According to r²SCAN+rVV10, Ga3Se4 in P2/c, monoclinic has a formation energy of -0.66 eV/atom.
At the r2SCAN meta-GGA level, BaSnSb2S6 in P-1 shows a formation energy of -0.80 eV/atom.
According to r2SCAN meta-GGA, ZrBa3O5 in P-4n2, tetragonal has a formation energy of -3.23 eV/atom.
According to r²SCAN+rVV10, Ga3S4 in Cc, monoclinic has a formation energy of -0.79 eV/atom.